{"formula": "Mg2 Rh3 Y1", "sg": "No. 164", "xc": "r2SCAN", "mean Bader basin volume (Y) [Å³]": 13.3, "mean Bader basin volume (Mg) [Å³]": 5.5, "mean Bader basin volume (Rh) [Å³]": 24.9}
{"formula": "TlCr(SeO4)2", "sg": "P-3", "xc": "r2SCAN", "electron density of states mass [m_e]": 4.2, "effective density of conduction states at 300 K [per cm³]": 2.2e+20, "distance to the next conduction band of its spin [eV]": 0.02, "hole mass [m_e]": 21, "hole density of states mass [m_e]": 12, "effective density of valence states at 300 K [per cm³]": 1e+21}
{"formula": "Al1 B2 Ir2", "sg": "No. 139", "xc": "r2SCAN", "quadrupole coupling size (B) [MHz]": 1.17, "highest NQR line (B) [MHz]": 0.586}
{"formula": "Ag3 Br6 I2 Os1", "sg": "No. 12", "xc": "r²SCAN+rVV10", "formation energy [eV/atom]": -0.28}
{"formula": "Ca1 F8 Li2 Zr1", "sg": "No. 82", "xc": "r²SCAN shifted to the HSE06 gap", "refractive index at 589 nm (across c)": 1.50, "refractive index at 589 nm (along c)": 1.51}
{"formula": "Al1 Fe1 Ti1", "sg": "No. 62", "xc": "r2SCAN", "plasma frequency [eV]": 2.32, "rms Fermi velocity [×10⁵ m/s]": 2.55, "resistivity times mean free path [×10⁻¹⁶ Ω m²]": 26.7, "lowest plasma frequency [eV]": 2.02, "highest plasma frequency [eV]": 2.56, "resistivity times mean free path along best axis [×10⁻¹⁶ Ω m²]": 22.8}
{"formula": "SrAs", "sg": "Pbca", "xc": "r²SCAN+rVV10", "electron effective mass [m_e]": 0.42}
{"formula": "α-molybdenum(III) chloride", "sg": "No. 12", "xc": "r²SCAN+U+rVV10", "mean Bader basin volume (Mo) [Å³]": 13.9, "mean Bader basin volume (Cl) [Å³]": 27.8}
{"formula": "LaCo8P5", "sg": "Pmmn", "xc": "r2SCAN", "electrons per atom (filled shells, P 3p)": 3.7, "band centre from the Fermi level (filled shells, P 3p) [eV]": -5.52}
{"formula": "Ba2CaPd3Bi4", "sg": "P-4m2", "xc": "r²SCAN+rVV10", "resistivity times mean free path along worst axis [×10⁻¹⁶ Ω m²]": 83.4}
{"formula": "B1 Rh2 Y1", "sg": "No. 180", "xc": "r2SCAN", "permittivity at 633 nm (ε1)": 5.5, "permittivity at 633 nm (ε2)": 24}
{"formula": "Bi1 Sc1 Te4 Tl2", "sg": "No. 10", "xc": "r²SCAN+rVV10", "electrons per atom (filled shells, Tl 6s)": 1.9, "band centre from the valence band top (filled shells, Tl 6s) [eV]": -5.51, "electrons per atom (filled shells, Tl 6p)": 1.1, "electrons per atom (filled shells, Bi 6s)": 2.0, "band centre from the valence band top (filled shells, Bi 6s) [eV]": -11.35, "electrons per atom (filled shells, Bi 6p)": 2.5}